Within r²SCAN, Ga_Si (site 1 of 3) in trigonal NbSiC2 (space group P3m1) (1 of 9 replaced) is found to have a lattice parameter along the a axis of 3.239 angstrom, a length of lattice vector c of 16.37 angstrom, a mean distance between the dopant and its 4 nearest neighbours of 2.093 angstrom and a change in cell volume per atom of 0.925 %. Within PBEsol, trigonal ZrMoN2 (zirconium molybdenum nitride) (space group P3m1) is found to have a lattice parameter along the a axis of 2.978 angstrom and a length of lattice vector c of 5.579 angstrom. Within PBEsol, Hf substituting for V in corundum V2O3 (space group R-3c) (12.5% Hf) is found to have a lattice parameter along the a axis of 4.908 angstrom, a length of lattice vector c of 14.20 angstrom, a mean distance between the dopant and its 6 nearest neighbours of 2.077 angstrom and a change in cell volume per atom of 5.071 %. P substituting for O in KSrCO3F (space group P-6m2) (1 in 18) was studied in PBEsol, where its lattice parameter along the a axis equals 5.336 angstrom, its length of lattice vector c equals 4.671 angstrom, its mean distance between the dopant and the closest atom equals 1.764 angstrom and its change in cell volume per atom equals 4.251 %. Sr_K in tetragonal perovskite KNbO3 (1 of 8 replaced) was studied in r²SCAN, where its lattice parameter along the a axis equals 4.000 angstrom, its length of lattice vector c equals 4.000 angstrom, its mean distance between the dopant and its 12 nearest neighbours equals 2.779 angstrom and its change in cell volume per atom equals -1.371 %. ZrSe2 (space group P63/mmc) was studied in PBE+D3(BJ), where its lattice parameter along the a axis equals 3.663 angstrom, its length of lattice vector c equals 12.61 angstrom, its density equals 5.649 g/cm³, its average distance from each atom to its closest neighbor equals 2.704 angstrom and its avg. interlayer spacing equals 6.303 angstrom. As measured, ZrSe2 (P-3m1) has a density of 5.47 g/cm³. Within PBE+D3(BJ), monoclinic Sb2S3 (space group C2/m) is found to have a lattice parameter along the a axis of 14.02 angstrom, a unit cell dimension b of 3.796 angstrom, a length of lattice vector c of 9.000 angstrom, a density of 4.735 g/cm³, an average distance from each atom to its closest neighbor of 2.514 angstrom and a conventional-cell β of 95.62 degrees. When Sb2S3 (orthorhombic, Pnma) is measured, the density is 4.64 g/cm³. monoclinic ordered SnS1.5Se0.5 (space group Cm) was studied in r2SCAN+D3(BJ), where its lattice parameter along the a axis equals 13.65 angstrom, its unit cell dimension b equals 3.702 angstrom, its length of lattice vector c equals 6.404 angstrom, its density equals 4.789 g/cm³, its average distance from each atom to its closest neighbor equals 2.592 angstrom and its conventional-cell β equals 117.9 degrees. Ge_C in rhombohedral HfZrCN (space group R3m) (1 of 7 replaced) was studied in r²SCAN, where its lattice parameter along the a axis equals 3.308 angstrom, its length of lattice vector c equals 16.18 angstrom, its mean distance between the dopant and its 6 nearest neighbours equals 2.497 angstrom and its change in cell volume per atom equals 4.048 %. N_O (site 6 of 6) in monoclinic K3TaNb2O9 (potassium tantalum niobium oxide) (space group Cm) (11.1% N doping) was studied in r²SCAN, where its lattice parameter along the a axis equals 5.669 angstrom, its unit cell dimension b equals 5.668 angstrom, its length of lattice vector c equals 12.22 angstrom, its mean distance between the dopant and its 2 nearest neighbours equals 2.057 angstrom and its change in cell volume per atom equals 1.362 %. Within PBE, Au_Mg in orthorhombic MgSiN2 (1 of 8 replaced) is found to have a lattice parameter along the a axis of 5.302 angstrom, a unit cell dimension b of 6.564 angstrom, a length of lattice vector c of 5.058 angstrom, a mean distance between the dopant and its 4 nearest neighbours of 2.283 angstrom and a change in cell volume per atom of 1.552 %. Within PBE, R8 Si (space group R-3) is found to have a lattice parameter along the a axis of 9.454 angstrom and a length of lattice vector c of 5.669 angstrom. Within PBEsol, orthorhombic ordered Zr0.25Ti0.75O2 (space group C222) is found to have a lattice parameter along the a axis of 5.405 angstrom, a unit cell dimension b of 9.893 angstrom and a length of lattice vector c of 5.414 angstrom. Within PBE, hexagonal Ru3Cu intermetallic (space group P-6m2) is found to have a lattice parameter along the a axis of 2.702 angstrom and a length of lattice vector c of 8.569 angstrom. Within PBEsol, Hf substituting for Sc in ScTiC2 (space group R-3m) (25% Hf) is found to have a lattice parameter along the a axis of 3.141 angstrom, a length of lattice vector c of 15.51 angstrom, a mean distance between the dopant and its 6 nearest neighbours of 2.270 angstrom and a change in cell volume per atom of -0.096 %. Br_Te in orthorhombic ordered Cd0.5Hg0.5Se0.5Te0.5 (space group Pmm2) (12.5% Br doping) was studied in r²SCAN, where its lattice parameter along the a axis equals 4.528 angstrom, its unit cell dimension b equals 4.501 angstrom, its length of lattice vector c equals 6.402 angstrom, its mean distance between the dopant and its 4 nearest neighbours equals 3.043 angstrom and its change in cell volume per atom equals 1.051 %. Pb_In (site 1 of 2) in tetragonal CaIn2Si2 (calcium indium silicide) (space group P4mm) (8.33% Pb doping) was studied in PBEsol, where its lattice parameter along the a axis equals 4.398 angstrom, its length of lattice vector c equals 7.108 angstrom, its mean distance between the dopant and its 10 nearest neighbours equals 3.128 angstrom and its change in cell volume per atom equals 1.256 %. trigonal ordered InP0.5Sb0.5 (space group P3m1) was studied in PBEsol, where its lattice parameter along the a axis equals 4.367 angstrom, its length of lattice vector c equals 7.218 angstrom, its density equals 5.327 g/cm³, its average distance from each atom to its closest neighbor equals 2.621 angstrom and its mean bond length at the Sb site for 4-fold coordination equals 2.771 angstrom. Within PBE, Ti_Mg in C15b Laves phase MgCu4Sn (1 of 4 replaced) is found to have a lattice parameter along the a axis of 7.072 angstrom, a mean distance between the dopant and its 16 nearest neighbours of 2.947 angstrom and a change in cell volume per atom of -0.720 %. trigonal Hf4Al2CN (space group P-3m1) was studied in PBEsol, where its lattice parameter along the a axis equals 3.204 angstrom and its length of lattice vector c equals 14.22 angstrom. Ag_In in hexagonal InAu2Bi intermetallic (space group P-6m2) (12.5% Ag doping) was studied in r²SCAN, where its lattice parameter along the a axis equals 4.429 angstrom, its length of lattice vector c equals 5.640 angstrom, its mean distance between the dopant and its 6 nearest neighbours equals 2.918 angstrom and its change in cell volume per atom equals -0.688 %. Within PBEsol, a sheet of BiTaSe4 (bismuth tantalum selenide) is found to have a lattice parameter along the a axis of 3.549 angstrom, a unit cell dimension b of 6.780 angstrom, an average distance from each atom to its closest neighbor of 2.617 angstrom, a thickness t measured between outermost atomic centres of 3.458 angstrom and a mean bond length at the Bi site for 6-fold coordination of 2.935 angstrom. Within PBEsol, orthorhombic YSc2GaN4 (yttrium scandium gallium nitride) (space group Pmm2) is found to have a lattice parameter along the a axis of 3.213 angstrom, a unit cell dimension b of 4.539 angstrom, a length of lattice vector c of 6.407 angstrom, a density of 5.412 g/cm³, an average distance from each atom to its closest neighbor of 2.194 angstrom and a mean bond length at the Ga site for 6-fold coordination of 2.272 angstrom. Within PBEsol, cubic Si4GeC3 (space group P-43m) is found to have a lattice parameter along the a axis of 4.664 angstrom. Within PBEsol, MgZn4O5 (space group R3m) is found to have a lattice parameter along the a axis of 3.228 angstrom and a length of lattice vector c of 39.39 angstrom. Ge_Al in tetragonal TaRu2Al intermetallic (space group P4/mmm) (12.5% Ge doping) was studied in PBE, where its lattice parameter along the a axis equals 3.117 angstrom, its length of lattice vector c equals 6.099 angstrom, its mean distance between the dopant and its 8 nearest neighbours equals 2.645 angstrom and its change in cell volume per atom equals -0.021 %. Ta substituting for V in HfVMo2 (space group P2/m) (25% Ta) was studied in PBEsol, where its lattice parameter along the a axis equals 2.839 angstrom, its unit cell dimension b equals 4.345 angstrom, its length of lattice vector c equals 5.306 angstrom, its mean distance between the dopant and its 14 nearest neighbours equals 2.954 angstrom and its change in cell volume per atom equals 1.755 %. Ta_Mo (site 2 of 2) in trigonal W3Mo2C2P3 (space group P3m1) (25% Ta doping) was studied in r²SCAN, where its lattice parameter along the a axis equals 3.094 angstrom, its length of lattice vector c equals 15.54 angstrom, its mean distance between the dopant and its 6 nearest neighbours equals 2.419 angstrom and its change in cell volume per atom equals 0.941 %. Te_Se in hexagonal ordered InSe0.5S0.5 (space group P-6m2) (1 of 8 replaced) was studied in PBE+D3(BJ), where its lattice parameter along the a axis equals 3.973 angstrom, its length of lattice vector c equals 16.45 angstrom, its mean distance between the dopant and its 3 nearest neighbours equals 2.801 angstrom and its change in cell volume per atom equals 1.406 %. N substituting for O (site 3 of 3) in beta-Ga2O3 (space group C2/m) (1 in 18) was studied in r²SCAN, where its lattice parameter along the a axis equals 12.29 angstrom, its unit cell dimension b equals 3.045 angstrom, its length of lattice vector c equals 5.821 angstrom, its mean distance between the dopant and its 3 nearest neighbours equals 1.937 angstrom and its change in cell volume per atom equals 0.820 %. Within PBE, Sb_Te (site 2 of 4) in a sheet of ordered W0.5Mo0.5Te2 (1 of 24 replaced) is found to have a lattice parameter along the a axis of 3.458 angstrom, a unit cell dimension b of 6.349 angstrom, a thickness t measured between outermost atomic centres of 4.265 angstrom, a mean distance between the dopant and its 3 nearest neighbours of 2.775 angstrom and a relative variation of the area per atom of -0.736 %. NiAs-type ZrTe was studied in PBE, where its lattice parameter along the a axis equals 3.749 angstrom and its length of lattice vector c equals 7.926 angstrom. Experiment gives it a = 3.953, c = 6.647 Å (NiAs type).